Simulation summary

Formula, Space group, Method, Remark, Highest zone-center phonon frequency [cm-1]
Zr6Cr3Ir2Pd, Cmmm, SevenNet-0 (machine-learned potential), without LO-TO splitting, 253